r²SCAN+rVV10 run on Co2Nb4PtSe12 [C2/m, No. 12] finished: field gradient Vzz (Co) = -4.62 ×10²¹ V/m², field gradient's asymmetry (Co) = 0.45, quadrupole coupling size (Co) = 46.9 MHz, highest NQR line (Co) = 9.84 MHz